Formula & Case & Method & Remark & Log10 of the net rate per site in s⁻¹, ignoring competing reactions (150 °C) & Log10 of the net rate per site in s⁻¹, ignoring competing reactions (250 °C) & Log10 of the net rate per site in s⁻¹, ignoring competing reactions (350 °C) & Log10 of the net rate per site in s⁻¹, ignoring competing reactions (450 °C) \\
\hline
a-Si3N4 slab terminated by NH2 (4.3 nm⁻²) and NH (4.3 nm⁻²) & reaction Hf(NMe2)4 → HfC8H24N4* (in which the surface's N-Si bond parts; Hf(NMe2)4 = tetrakis(dimethylamido)hafnium), 1.16 nm² surface unit cell, gas-phase pressure of 10 Pa & transition-state theory on optB88-vdW//r²SCAN+rVV10 & r2SCAN+rVV10 missed its lab check on sticking probabilities; its edge-sharing tetrahedra may be unusually reactive; one patch of a glass that a learned potential made; other bonds change too; the adsorbed molecule has a nearly broken bond; the slab has a lower form; with estimated vibrations & -7.1 & -7.0 & -6.9 & -6.9 \\